Calculated properties

Calculations on Ta5Cr (Cmmm) with HISS yield a density of states within about 0.4 eV of the Fermi level of 0.846 states/eV per atom.